Calculated properties

* α-cristobalite SiO2(101) slab bearing 4.9 single silanols (≡Si-OH) per square nanometer of surface, band of the O-H stretch of OH bonded to Hf (the highest in wavenumber of 3 such; one mode per cell) at the reacting site before the step Hf-O-H* + GaMe3 → Hf-O-GaMe2* + CH4 (earlier: HfCl4 binds at O-H and loses Cl as HCl, then H2O replaces the grafted group's Cl with OH, releasing HCl (three times)), computational cell 1.6 nm² in area: DFT (PBEsol) (remark: such values missed their lab check in r2SCAN+rVV10) harmonic wavenumber 3828 cm-1
* substitutional Cu on a Mo site at the tetragonal MoSi2(110)/β-Si3N4(0001) coincidence interface, 0.53 nm² of interface per solute atom, surface cell ratio 3:1, relative rotation 29.9°, residual Si3N4 strain 3.1% / 2.8%: DFT (PBEsol) (remark: not checked against measurements; an idealized interface, with no sites tried inside the Si3N4) segregation energy from a substitutional site in bulk MoSi2 (negative if bound) (most stable site) -3.10 eV
* monoclinic hafnia, (Ba_Hf–Ta_Hf) defect complex, charge -2, spin 1/2, about C1 symmetry, nucleus: O with 1 Ta at 2.06 Å and 2 Hf at 2.08 to 2.14 Å, 2.06 Å from the atom with the most spin: r2SCAN on HSE06 geometries (remark: in a test radical the isotropic part was over 25% off the all-electron value) isotropic ¹⁷O hyperfine coupling a -0.58 MHz, axial ¹⁷O hyperfine coupling b (A∥ = a + 2b) -3.20 MHz
* reaction Si3H8* → SiH3SiH2* + SiH3* on Si-terminated CoSi2(111) precovered with 3.4 (EtCp) per nm², slab area 1.49 × 10⁻¹⁴ cm² per cell: harmonic transition-state theory on RPBE//rev-vdW-DF2 (remark: the layer has a lower arrangement that the search missed; only an estimate, as no saddle converged; the reactant is unbound in this method, so this means little) log10 of the forward rate constant in s⁻¹ (200 °C) -21.1, log10 of the forward rate constant in s⁻¹ (300 °C) -15.0, log10 of the forward rate constant in s⁻¹ (400 °C) -10.7
* bixbyite scandia, Ir_Sc center, Wyckoff 8a site, 6-fold coordinated by O, mean neighbour distance 2.12 Å: HSE06 hybrid DFT zero phonon line (electron capture at charge +1) 3.29 eV, relaxation energy (electron capture at charge +1) 0.94 eV, mean phonon energy (electron capture at charge +1) 79 meV, lower bound on the Huang Rhys factor (electron capture at charge +1) 11.9, classical barrier to nonradiative capture (electron capture at charge +1) 1.47 eV, emission peak if radiative (electron capture at charge +1) 2.35 eV
* amorphous indium gallium zinc oxide with an atomic ratio of In:Ga:Zn = 2:1:3, O atom (bonded to 1 In and 3 Zn; 3.05 Å from the defect) at interstitial H (charge +1; as a hydroxyl; nearest metals In at 2.4 Å, Zn at 2.4 Å, Zn at 2.5 Å, Zn at 2.6 Å and Zn at 2.7 Å): HSE06 on r2SCAN geometries (remark: such values missed their lab check; a learned potential made the glass; the sign means little, as η is near 1) quadrupole coupling C_Q of ¹⁷O -2.45 MHz
* Ga-Zn-O in the amorphous phase (Ga:Zn at. ratio 2:1), Ga atom (neighbours O at 1.82, 1.83, 1.84 and 2.05 Å; nearest metal Ga at 3.01 Å; 2.62 Å from the defect) at an O vacancy (charge +2; the missing O was bonded to 2 Ga and 1 Zn; nearest metals Zn at 1.8 Å, Ga at 2.1 Å, Ga at 2.6 Å, Zn at 3.0 Å and Ga at 3.3 Å): HSE06 ΔSCF on r2SCAN geometries (remark: not checked against measurements; a learned potential made the glass; without the cell's charged background, about 0.2 eV higher per unit of positive charge) core-level Ga 2p binding-energy shift (relative to its element's mean in the defect-free film) 0.42 eV
* the reaction ZnF2* → ZnF* + F* on Pt(111): harmonic transition-state theory on r2SCAN+rVV10//rev-vdW-DF2 (remark: the same calculation in rev-vdW-DF2 missed its lab check on barriers) log10 of the forward rate constant in s⁻¹ (200 °C) 8.6, log10 of the forward rate constant in s⁻¹ (300 °C) 9.2, log10 of the forward rate constant in s⁻¹ (400 °C) 9.7, log10 of the backward rate constant in s⁻¹ (300 °C, per site at unit coverages) 10.8, log10 of the reaction probability per collision from the gas (300 °C) 0.0
* gas-phase dissociative ionization e⁻ + Cr(CO)4(SMe2) → Cr(CO)3(SMe2) + CO⁺ + 2 e⁻: B2GP-PLYP-D3(BJ)//ωB97X-D3(BJ) (remark: not checked against measurements) thermochemical threshold energy at 0 K 15.95 eV
* partially F-terminated AlN(0001) (three F to every four top Al atoms), surface Al atom (bonded to 3 N and F; 1.8 Å below the adsorbate-free surface's top heavy atom) beside intact adsorbed HF, coverage 1.00 × 10¹⁴ cm⁻²: HSE06 ΔSCF on r2SCAN+rVV10 geometries (remark: its lab check passed, but had no case like this; the slab has an unscreened polarization field; partly dissociated, with a bond stretched by over 18%; the slab's own field lowers the top's lines by roughly 0.55 eV against the substrate's; its calibration, in a metal, may not carry over; a bond of the surface opens) core-level Al 2p3/2 binding energy (from the vacuum level of the adsorbate-free surface, calibrated to one measured line) 81.07 eV
* bulk LiF [Fm-3m], etch reaction LiF(s) + CF3COOH(g) → Li(CF3COO)(g) + HF(g): HSE06-D3(BJ)//r2SCAN+rVV10 (remark: only r2SCAN+rVV10 has a lab check's verdict) overall reaction energy per atom removed 2.46 eV
* the aqueous cleavage of the Si-H bond of Si(SiH3)3-H (a cluster model of silicon) by F⁻, 4 further explicit waters, etchant at 1 mol/L, an alternative to the lowest path found, direct path with no adduct: LC-ωPBE-D3(BJ)/SMD//B3LYP-D4 (remark: this method missed its lab check) Gibbs energy barrier at 25 °C (largest rise from the reactants or any minimum reached first) 137.9 kJ/mol
* the reaction Mo((CH3)3CN)2(N(CH3)2)2* → Mo((CH3)3CN)2(N(CH3)2)* + N(CH3)2* on Mo(110) precovered with 4.6 CO per nm², 1.75 nm² cell: RPBE//rev-vdW-DF2 activation barrier from the adsorbed reactant 0.58 eV, energy of the transition state less that on the clean surface, both relative to the gas 0.23 eV
* reaction HfCp(NH)Cl2* + H* → HfCp(NH)Cl* + HCl* on Hf/N-terminated HfN(100): harmonic transition-state theory on RPBE//rev-vdW-DF2 (remark: the surface itself rearranges; freeing the products takes more than this barrier; only an estimate, as no saddle converged; a reactant or product has no intact minimum) log10 of the forward rate constant in s⁻¹ (200 °C, per site at unit coverages) -3.1, log10 of the forward rate constant in s⁻¹ (300 °C, per site at unit coverages) -0.4, log10 of the forward rate constant in s⁻¹ (400 °C, per site at unit coverages) 1.6
* MgZnSe2 [P-4m2], interstitial As, an ordered alloy: G0W0 from r2SCAN + r2SCAN+rVV10 relaxation energies (remark: a lower state may be missing; the guest may have taken a host atom's site; an unsure finite-size correction; a charge may not be stable; the host's gap may be too narrow; not converged with the cell's size; not checked against measurements) transition level above valence band (+3/+2) 0.79 eV
* diamond cubic silicon, Rh_Si center, electrically neutral, paramagnetic with 1 unpaired e⁻: r2SCAN meta-GGA (remark: rough, as its electronic state depends on the k-points) displacement of Rh from the lattice site 0.11 Å
* reaction Al(CH3)3I* + Cu* → Al(CH3)2I* + Cu(CH3)* on Cu(111): rev-vdW-DF2 (remark: this method missed its lab check; an adsorbate has partly split; the path may rise further; only an estimate, as no saddle converged) activation barrier from the separately adsorbed reactants 0.39 eV
* tetragonal Ta4N5 [I4/m], H_i center, other low-energy H position, CN = 1 (N), 1.22 Å to the nearest regular N lattice site: r2SCAN meta-GGA Bader charge of H 0.46 e, Bader volume of H 2.3 Å³
* CH3CN on the Al-precovered (14.3 atoms nm⁻²), Al/Co-terminated CoAl(110) surface, slab area 0.91 × 10⁻¹⁴ cm² per cell: optB88-vdW//rev-vdW-DF2 (remark: the same calculation in rev-vdW-DF2 missed its lab check on clean surfaces) adsorption energy (negative if bound) -1.44 eV, change in adsorption energy from the clean surface (positive if weaker) 0.62 eV
* vitreous GeSe2, one CO molecule, at the bottleneck of one simulation cell, centered 1.98 Å from the nearest atom of the unperturbed glass, shortest guest–host contact O···Se 2.93 Å: r2SCAN+rVV10 (remark: a learned potential made the glass) length of the hop over the barrier 6.3 Å, largest net move of an atom of the glass in the hop over the barrier 0.8 Å, barrier of that single hop from its shallower side (at coarser settings) 0.18 eV, barrier of that single hop from its deeper side (at coarser settings) 0.75 eV
* β-Si3N4(10-10) with NH2 and NH coverages of 4.5 and 4.5 nm⁻², band of the symmetric N-H stretch of weakly hydrogen-bonded NH2 bonded to Si (one mode per cell) at the reacting site after the step N-H* + Hf(NMe2)4 → N-Hf(NMe2)3* + HNMe2, computational cell 1.3 nm² in area: DFT (PBEsol) (remark: the product may have lower forms) mean length of the stretching bonds 1.030 Å
* gaseous YCl2(OMe), name: dichloro(methoxo)yttrium: G0W0@ωB97X-D3(BJ)//ωB97X-D3(BJ) (remark: not checked against measurements) binding energy of occupied level 7 (counted from the highest, with levels of like energy grouped) 15.4 eV, binding energy of occupied level 8 (counted from the highest, with levels of like energy grouped) 15.8 eV, binding energy of occupied level 9 (counted from the highest, with levels of like energy grouped) 22.2 eV, binding energy of occupied level 10 (counted from the highest, with levels of like energy grouped) 23.6 eV, binding energy of occupied level 11 (counted from the highest, with levels of like energy grouped) 29.9 eV, binding energy of occupied level 12 (counted from the highest, with levels of like energy grouped) 33.6 eV
* (001)-oriented polar orthorhombic ZrO2 (space group Pca2_1) between short-circuited titanium-terminated TiN(111) electrodes, 8 cation planes thick, rock-salt TiN strained to fit the film, abrupt single-domain model, polarization counted from cubic fluorite, with 1 O removed for each outermost cation at its top interface, polarized away from the top interface, at the interface that the polarization points away from: r2SCAN+rVV10 (remark: not checked against measurements) areal density of contacts from the film's Zr to the electrode's Ti 25.0 per nm², shortest length of contacts from the film's Zr to the electrode's Ti 3.02 Å, mean length of contacts from the film's Zr to the electrode's Ti 3.33 Å
* monoclinic (P21/c) HfO2 with Sc on 6.25% of the cation sites and Mo on 3.12% of the cation sites, stress-free, one quasi-random Hf29Sc2MoO64 cell: r2SCAN+rVV10 effective coordination number of Sc 6.4, mean bond length of Sc 2.141 Å, effective coordination number of Hf 6.7, mean bond length of Hf 2.124 Å, effective coordination number of Mo 6.0, mean bond length of Mo 1.955 Å